Computed values

At the ωB97M-V/SMD//B3LYP-D4 level, the second transition state in the aqueous cleavage of the In-As bond of In(OH)2(H2O)-AsH2 (a cluster model of InAs) by acid hydrolysis with H3O⁺ (2 further explicit waters, etchant at 1 mol/L, hydrolysis; at this point: In-As breaks) shows an In–As(leaving group) Wiberg bond index of 0.14, an IAO charge on the central In atom of 1.59 e and a q$_{IAO}$(leaving As) of 0.16 e.